CeMoO₃ (Pnma, No. 62)
functional: r2SCAN+U
theoretical density: 7.10 g/cc
decomposition energy ΔE_d (compound minus competing phases): -41 meV atom⁻¹

BaTa₃Zn₅ (P3̄m1, No. 164)
functional: r2SCAN
theoretical density: 8.75 g/cc
decomposition energy ΔE_d (compound minus competing phases): 52 meV atom⁻¹
cohesion energy: 3.82 eV atom⁻¹
electronic density of states at the Fermi level N(E_F): 0.59 per eV per atom

AsCoCuO₅ (P1̄, No. 2)
functional: r2SCAN+U+rVV10
theoretical density: 5.85 g/cc
decomposition energy ΔE_d (compound minus competing phases): 48 meV atom⁻¹

CaGeO₄ (P1̄, No. 2)
functional: r2SCAN
theoretical density: 3.28 g/cc
decomposition energy ΔE_d (compound minus competing phases): 82 meV atom⁻¹
cohesion energy: 4.92 eV atom⁻¹

Al₂CuO₆Sb (P1, No. 1)
functional: r2SCAN+rVV10
theoretical density: 5.45 g/cc
decomposition energy ΔE_d (compound minus competing phases): 71 meV atom⁻¹
cohesion energy: 5.44 eV atom⁻¹

Ge₃In₇ (P2/m, No. 10)
functional: r2SCAN
theoretical density: 6.57 g/cc
cohesion energy: 2.82 eV atom⁻¹
electronic density of states at the Fermi level N(E_F): 0.32 per eV per atom

CIn₂ (P3̄, No. 147)
functional: r2SCAN
theoretical density: 6.27 g/cc
cohesion energy: 4.10 eV atom⁻¹
electronic density of states at the Fermi level N(E_F): 0.29 per eV per atom

O₅Pd₂S (P1̄, No. 2)
functional: r2SCAN+rVV10
theoretical density: 4.77 g/cc
decomposition energy ΔE_d (compound minus competing phases): 69 meV atom⁻¹
cohesion energy: 4.18 eV atom⁻¹

Gd₂Mo₂O₇ (I4₁/a, No. 88)
functional: r2SCAN+U
theoretical density: 7.35 g/cc
decomposition energy ΔE_d (compound minus competing phases): -30 meV atom⁻¹

AsCu₃P (P3̄m1, No. 164)
functional: r2SCAN+rVV10
theoretical density: 6.42 g/cc
decomposition energy ΔE_d (compound minus competing phases): 85 meV atom⁻¹
cohesion energy: 3.79 eV atom⁻¹
electronic density of states at the Fermi level N(E_F): 0.25 per eV per atom

In₂PtTe₅ (Pmma, No. 51)
functional: r2SCAN+rVV10
theoretical density: 6.76 g/cc
decomposition energy ΔE_d (compound minus competing phases): 162 meV atom⁻¹
cohesion energy: 3.25 eV atom⁻¹
electronic density of states at the Fermi level N(E_F): 0.26 per eV per atom

Sc3O5 (P-1)
functional: r2SCAN
theoretical density: 3.89 g/cc
decomposition energy ΔE_d (compound minus competing phases): 109 meV atom⁻¹
cohesion energy: 6.80 eV atom⁻¹

C40 vanadium disilicide (P6₂22, No. 180)
functional: r2SCAN
theoretical density: 4.75 g/cc
decomposition energy ΔE_d (compound minus competing phases): -115 meV atom⁻¹
cohesion energy: 5.13 eV atom⁻¹
electronic density of states at the Fermi level N(E_F): 0.52 per eV per atom
experiment: density 4.71 g/cm³ (C40, calculated from X-ray cell)

Fe₁₁O₁₆ (Cm, No. 8)
functional: r2SCAN+U
theoretical density: 4.79 g/cc
decomposition energy ΔE_d (compound minus competing phases): 85 meV atom⁻¹

CaFe₁₀O₁₆ (C222₁, No. 20)
functional: r2SCAN+U
theoretical density: 4.68 g/cc
decomposition energy ΔE_d (compound minus competing phases): 38 meV atom⁻¹

C₂F₁₂Si₅ (P4̄3m, No. 215)
functional: rev-vdW-DF2
theoretical density: 2.19 g/cc
decomposition energy ΔE_d (compound minus competing phases): 40 meV atom⁻¹

SrGaS3 (P21/c)
functional: r2SCAN
theoretical density: 3.58 g/cc
decomposition energy ΔE_d (compound minus competing phases): 71 meV atom⁻¹
cohesion energy: 4.09 eV atom⁻¹

Hg₄Li₅PbSb₃ (P4̄3m, No. 215)
functional: r2SCAN+rVV10
theoretical density: 7.65 g/cc
decomposition energy ΔE_d (compound minus competing phases): 98 meV atom⁻¹
cohesion energy: 2.01 eV atom⁻¹
electronic density of states at the Fermi level N(E_F): 0.08 per eV per atom

Ga₂O₃Sn (P2₁/m, No. 11)
functional: r2SCAN+rVV10
theoretical density: 5.81 g/cc
decomposition energy ΔE_d (compound minus competing phases): 303 meV atom⁻¹
cohesion energy: 4.50 eV atom⁻¹

Co₂GaMn₃ (Cmmm, No. 65)
functional: r2SCAN
theoretical density: 7.79 g/cc
decomposition energy ΔE_d (compound minus competing phases): 15 meV atom⁻¹
cohesion energy: 3.90 eV atom⁻¹
electronic density of states at the Fermi level N(E_F): 0.48 per eV per atom

NiCu4P2 (P63cm)
functional: r2SCAN+rVV10
theoretical density: 7.56 g/cc
decomposition energy ΔE_d (compound minus competing phases): 95 meV atom⁻¹
cohesion energy: 4.17 eV atom⁻¹
electronic density of states at the Fermi level N(E_F): 0.50 per eV per atom

MoN₅Zr₃ (C2/m, No. 12)
functional: r2SCAN
theoretical density: 6.78 g/cc
decomposition energy ΔE_d (compound minus competing phases): 52 meV atom⁻¹
cohesion energy: 6.66 eV atom⁻¹
electronic density of states at the Fermi level N(E_F): 0.15 per eV per atom

GaNaSn₇ (R3m, No. 160)
functional: r2SCAN+rVV10
theoretical density: 5.48 g/cc
decomposition energy ΔE_d (compound minus competing phases): 41 meV atom⁻¹
cohesion energy: 3.21 eV atom⁻¹
electronic density of states at the Fermi level N(E_F): 0.02 per eV per atom

IrTaNbO7 (P21/c)
functional: r2SCAN+rVV10
theoretical density: 8.45 g/cc
decomposition energy ΔE_d (compound minus competing phases): 21 meV atom⁻¹